Simulation summary

CdInAlO4 (R3m), -1.5% uniaxial strain along [0001], other dimensions held / MACE-MPA-0 (machine-learned potential) / lowest Γ-point phonon frequency excluding acoustic modes (imaginary reported as negative): 71.20 1/cm